First-principles data

We ran PET-OMat-S (machine-learned potential) on Ge substituting for Ga in Ga2SiS (I-42d) (1 in 20) and found that its ΔE_sub is 0.88 eV.

We ran r2SCAN+SOC on tetragonal La2Ir2Pt2P3 (#119) (remark: doubtful: it includes the strain energy of another functional's geometry) and found that its heat of formation is -1.23 eV/atom.

When CsYMnBr6 (P312) is calculated with r2SCAN+rVV10, the heat of formation is -2.03 eV/atom.

When substitutional Bi on the Sb site (site 4 of 4) in orthorhombic Ga5AlAs2Sb4 (#25) (1 in every 8 substituted) is calculated with SevenNet-l3i5 (machine-learned potential), the ΔE_sub is 0.52 eV.

When substitutional Mo on the Co site in B2 cobalt monosilicide (1 in every 16 substituted) is calculated with DFT (r2SCAN), the lattice constant a is 2.780 Å, the average distance from the impurity site to the 8 nearest atoms is 2.462 Å and the volume change per atom is 1.832 %.

We ran r2SCAN+SOC on monoclinic BaSr3Zn2 (#12) and found that its density of electronic states g(E) within roughly 0.4 eV on either side of the Fermi level is 1.131 states/eV per atom.

When a free-standing 2D crystal of triclinic Te2O3F2 (#2) (1 monolayer) is calculated with r2SCAN+D3(BJ), the cleaving energy is 0.54 J/m^2.

We ran DFT (r2SCAN) on substitutional Ge on the Si site (site 3 of 3) in orthorhombic La2Pt3InSi4 (#21) (1 in every 12 substituted) and found that its lattice constant a is 6.104 Å, its b-axis lattice constant is 6.105 Å, its c lattice constant is 10.29 Å, its average distance from the impurity site to the 5 nearest atoms is 2.705 Å and its volume change per atom is 0.621 %.

We ran hybrid DFT (HSE06) on tetragonal Sc4LiAg3Se8 (#82) and found that its crystallographic density Dx is 5.462 g/cm3, its average nearest-neighbor distance ⟨dNN⟩ is 2.626 Å, its lattice constant a is 9.310 Å, its c lattice constant is 8.012 Å, its mean Ag–neighbor distance (4 nearest neighbors) is 2.654 Å and its mean Li–neighbor distance (4 nearest neighbors) is 2.537 Å.

When MnPt7Ge2 (I4/mmm) is calculated with DFT (PBEsol) (remark: without LO-TO splitting), the highest-frequency Γ mode without LO–TO splitting is 259 cm-1.

When the (11-20) surface of HfTaNb (P3m1) (11.7 Å film) is calculated with hybrid DFT (HSE06), the electron work function is 4.60 eV.

When Pd2SnSe3 (P-3m1) is calculated with hybrid DFT (HSE06), the theoretical bandgap is 0.00 eV.

When tetragonal TaW2Mo5 (#139) is calculated with hybrid DFT (HSE06), the average volume per atom is 15.8 A^3/atom.

When orthorhombic VMo3Ge8 (#71) is calculated with PET-OMAD-S (machine-learned potential), the K0 is 162 GPa.

When La substituting for W (12-fold site) in W (Pm-3n) (6.25% La) is calculated with LAK, the density of electronic states g(E) within roughly 0.4 eV on either side of the Fermi level is 0.617 states/eV per atom.

When the tetragonal MgHf2Ir3 (1 0 1) surface (#123) (9.0 Å thin film) is calculated with WC, the density of electronic states g(E) within roughly 0.2 eV on either side of the Fermi level is 0.512 states/eV per atom.